Simulation summary

dried a-SiO$_{2}$ with strained, exposed Si atoms and 1.4 free OH groups per nm², C atom (in C7H5CoO2; bonded to H, 2 C and Co; one of 5 alike) of reacted CoCp(CO)2 (inserted into a surface Si-O bond), 0.69 nm⁻² coverage / r²SCAN ΔSCF on r²SCAN+rVV10 geometries (remark: not checked against measurements; one small patch, and a learned potential made the glass; the surface is metastable, as it has a lower form; other products may be lower) / core-level C 1s binding-energy shift (relative to C bonded to H, 2 C and Co in gaseous CoCp(CO)2) 0.17 eV / initial-state part of the C 1s shift (relative to C bonded to H, 2 C and Co in gaseous CoCp(CO)2) 0.94 eV / final-state (screening) part of the C 1s shift (relative to C bonded to H, 2 C and Co in gaseous CoCp(CO)2) -0.77 eV